First-principles data

Formula  Space group  Case  Method  Remark  Surface formation energy [J/m^2]
GaIn$_{5}$As$_{6}$  Cm, No. 8  (010) face, t$_{film}$ = 6.5 Å  DFT (LDA)  doubtful: it includes the strain energy of another functional's geometry  0.70